Simulation summary

With r²SCAN, we obtain for PtCuIn (space group P4/nmm) a bare Drude plasma energy of 6.83 eV, a minimum Drude plasma frequency over polarization directions of 6.35 eV, a lowest volume plasmon energy Ep of 12.63 eV, a −ε1/ε2 at 633 nm of 1.3, a solar absorptance of an opaque sample of 23 % and a daylight transmission at 10 nm thickness of 36 %. Calculations on Ir2WAl (space group P4/mmm) with r²SCAN yield a nearest-neighbour bond length d(Ir–Al) of 2.58 Å and a nearest-neighbour bond length d(Ir–W) of 2.75 Å. Calculations on Pt3Si (space group P4/mbm) with r²SCAN yield an average QTAIM atomic volume of Pt of 16.8 Å^3 and an average QTAIM atomic volume of Si of 8.6 Å^3. With r²SCAN, we obtain for Tl2PtS2 (space group Pbam) a VBM-referenced center of mass of the occupied S 3p partial DOS of -3.66 eV. With r²SCAN + spin-orbit coupling, we obtain for Sn4GeS5 (space group I4) a spin-orbit-induced spin splitting in the valence band of 60 meV, a valence-band spin-splitting constant of 0.70 eV Å and a spin-orbit-induced spin splitting in the conduction band of 140 meV. Calculations on AuPaBr6 (space group P-1) with r²SCAN+rVV10 shifted to the HSE06 gap yield a refractive index at 589 nm in a direction 40° from the b axis of 2.14, a n (λ = 589 nm, E at 29° to c) of 2.14 and a refractive index at 589 nm in a direction 25° from the a axis of 2.32. With r²SCAN, we obtain for Sr2RhN2 (space group I4/mmm) a magnetic moment on the rhodium atom of 0.43 μB and a magnetic moment on the nitrogen atom of 0.11 μB. With r²SCAN, we obtain for YGaSn (space group P3m1) a ħω_p of 1.52 eV, an RMS Fermi velocity of 7.01 ×10⁵ m/s, a figure of merit ρ0λ of 155 ×10⁻¹⁶ Ω m², a minimum plasma frequency of 1.50 eV, a highest plasma frequency ωp in any direction of 1.58 eV and a resistivity–mean free path product along the best axis of 148 ×10⁻¹⁶ Ω m². Calculations on In2Se3 (diindium triselenide) (space group C2/m) with r²SCAN+rVV10 yield an In 5s orbital occupancy per atom of 1.0, a VBM-referenced center of mass of the occupied In 5s partial DOS of -6.18 eV, an In 5p orbital occupancy per atom of 1.6, a Se 4p orbital occupancy per atom of 4.5 and a VBM-referenced center of mass of the occupied Se 4p partial DOS of -2.63 eV. With r²SCAN, we obtain for the 193Ir Mössbauer effect in La5RuIr2 (space group Cm) a site-averaged isomer shift δIS (rel. to Ir metal) of 3.57 mm/s. Calculations on Ba2InSi (space group Amm2) with r²SCAN yield an interband part of Im ε(ω) at a photon energy of 3 eV of 11 and an interband part of Im ε(ω) at a photon energy of 5 eV of 5.5. Calculations on VO2 (vanadium(IV) oxide) (space group C2/c) with r²SCAN+U yield an average QTAIM atomic volume of V of 7.0 Å^3 and an average QTAIM atomic volume of O of 13.5 Å^3.